DFT results

HfPb2Si3N8 (C2)
functional: PET-MAD-S 1.6 (machine-learned potential)
remark: doubtful: the cell and its end members may not have kept one structure
E_mix (ref. Pb₃Si₃N₈ and Hf₃Si₃N₈, both C2): -19.63 meV atom⁻¹